Simulation summary

## the reactant complex of the gas-phase protolysis Cu(dmap)2 + H2O2 → Cu(dmap)(OOH) + Hdmap, doublet; Hdmap: 1-dimethylamino-2-propanol, dmap: 1-dimethylamino-2-propoxide
ωB97X-D3(BJ) results
Cu-O distance (bond that the reaction breaks): 1.92 Å
Cu-O Mayer bond order (bond that the reaction breaks): 1.02
H-O distance (bond that the reaction breaks): 1.02 Å
H-O Mayer bond order (bond that the reaction breaks): 0.85
Cu-O distance (bond that the reaction forms): 2.60 Å
Cu-O Mayer bond order (bond that the reaction forms): 0.13

## NiAl (space group Pm-3m), Cu-O pair (Cu on Ni's site and O off-centre on a vacant Ni site), CsCl type structure, 108-site supercell
r²SCAN results
Cu-O distance (in the most stable configuration found): 2.06 Å

## gas-phase silylation Cu(P(CH3)3)(acac) + Si2H6 → Cu(P(CH3)3)(SiH3) + SiH3OC(CH3)(CHC(CH3)(O)), acac: acetylacetonate
ωB97X-D3(BJ) results
Cu-O distance (reacting bond in the first reactant): 1.99 Å
Cu-O Mayer bond order (reacting bond in the first reactant): 0.83
Hirshfeld charge on the Cu in the first reactant: 0.29 e
Si-Si distance (reacting bond in the second reactant): 2.33 Å
Si-Si Mayer bond order (reacting bond in the second reactant): 0.95
Hirshfeld charge on the Si at the reaction site in the second reactant: 0.2 e